Simulation summary

r2SCAN meta-GGA run on monoclinic WTiNbSi6 (P2) finished: E_f = -0.46 eV atom⁻¹